Computed values

| compound | symmetry | system | theory | remark | result |
|---|---|---|---|---|---|
| Ga3RhLa | I4mm | (1 0 0) slab, 8.6 Å film | HISS | - | calculated band-gap energy 0.00 eV |
| thortveitite-type scandium pyrogermanate | - | (1 1 0) slab, 15.4 Å film | r2SCAN | - | valence band maximum below the vacuum level 7.64 eV |
| NbLi2F6 | P-31m | (10-10) slab, 17.1 Å film | r2SCAN+SOC | doubtful: a missing or small moment may come from starting with too little spin, or none | workfunction 2.83 eV |
| Zn2CdMg2Te5 | I-4m2 | Bi atom occupying a Mg lattice site (BiMg), 1 in 6 | DD-r2SCANH | - | total magnetic moment per cell 1 μ_B; highest spin moment of any atom 0.324 μ_B |